Computed values

gas-phase dissociative electron attachment e⁻ + AlMe3(CO) → AlMe2(CO)⁻ + CH3 by B2GP-PLYP-D3(BJ)//ωB97X-D3(BJ) (remark: not checked against measurements) => thermochemical onset at 0 K 2.56 eV